Computed values

crystal	symmetry	system	theory	remark	result
tetragonal Al$_2$AsN	P4/mmm, #123	uniaxially strained by -1.5% along [100]	PET-MAD-S 1.6 (machine-learned potential)	-	E$_{strained}$ − E$_{unstrained}$ 2.579 meV per atom; σ (uniaxial, tension positive) -4.035 GPa
trigonal Se	P3$_1$21, #152	uniaxially strained by +2% along [0001]	optB88-vdW	-	E$_{strained}$ − E$_{unstrained}$ 1.928 meV per atom; σ (uniaxial, tension positive) 1.142 GPa
monoclinic SnSi$_3$C$_2$Ge$_2$	Pm, #6	under +1.2% shear between [001] and [010]	PET-MAD-S 1.6 (machine-learned potential)	-	E$_{strained}$ − E$_{unstrained}$ 0.456 meV per atom; shear component of the stress tensor 0.765 GPa
orthorhombic Ti$_2$S$_3$O	Amm2, #38	uniaxially strained by +0.8% along [010]	DFT-r2SCAN	doubtful: it includes the strain energy of another functional's geometry	E$_{strained}$ − E$_{unstrained}$ -0.877 meV per atom
SiGeO4	I41md	-2% uniaxial strain along [001]	PBEsol+D3(BJ)	-	E$_{strained}$ − E$_{unstrained}$ 6.078 meV per atom; σ (uniaxial, tension positive) -11.30 GPa
tetragonal Si$_2$GeSn	P$\bar{4}$m2, #115	uniaxially strained by -2% along [001]	DFT-PBEsol	-	E$_{strained}$ − E$_{unstrained}$ 2.625 meV per atom; σ (uniaxial, tension positive) -1.668 GPa
MoWO6	P4mm	-1.6% biaxial strain in the (001) plane	SevenNet-0 (machine-learned potential)	-	E$_{strained}$ − E$_{unstrained}$ 9.603 meV per atom; mean biaxial stress (tension positive) -6.440 GPa
monoclinic PdNi$_7$	P2/m, #10	ε$_{biax}$ = +3% in the (001) plane, all other strains zero	MEAM (force field)	-	E$_{strained}$ − E$_{unstrained}$ 26.18 meV per atom; mean biaxial stress (tension positive) 11.07 GPa
FePt2Ni5	P4/mmm	-1.5% biaxial strain in the (001) plane	EAM (force field)	-	E$_{strained}$ − E$_{unstrained}$ 3.005 meV per atom; mean biaxial stress (tension positive) -2.887 GPa
stannite Cu$_2$CdGeSe$_4$	I$\bar{4}$2m, #121	biaxial ε$_∥$ = -1.2%, (001) plane	DFT-PBEsol	-	E$_{strained}$ − E$_{unstrained}$ 1.475 meV per atom
CdZnTe2	R3m	+3.6% shear strain between [1-100] and [0001]	DFT-PBEsol	-	E$_{strained}$ − E$_{unstrained}$ 1.950 meV per atom; shear component of the stress tensor 0.552 GPa
rhombohedral K$_4$PtNi	R$\bar{3}$m, #166	uniaxially strained by -1% along [1$\bar{1}$00]	DFT-PBEsol	-	E$_{strained}$ − E$_{unstrained}$ 0.152 meV per atom; σ (uniaxial, tension positive) -0.132 GPa
ZrHfO4	P-4m2	+2% biaxial strain in the (001) plane, other dimensions held	PET-MAD-S 1.6 (machine-learned potential)	-	E$_{strained}$ − E$_{unstrained}$ 16.46 meV per atom; mean biaxial stress (tension positive) 11.30 GPa
rhombohedral Ru$_4$Ge$_3$C	R3, #146	uniaxially strained by +1.5% along [0001]	DFT-PBE	-	E$_{strained}$ − E$_{unstrained}$ 2.621 meV per atom; σ (uniaxial, tension positive) 4.051 GPa
MoSe$_2$	-	two-dimensional crystal, ε$_{biax}$ = -1.5% in plane	DFT-PBE	-	E$_{strained}$ − E$_{unstrained}$ 6.672 meV per atom; mean normal membrane stress (tension positive) -2.074 N/m
wurtzite CuCl	-	-3% [11$\bar{2}$0] uniaxial strain, lateral dimensions fixed	SevenNet-l3i5+D3(BJ) (machine-learned potential)	-	E$_{strained}$ − E$_{unstrained}$ 3.851 meV per atom; σ (uniaxial, tension positive) -2.232 GPa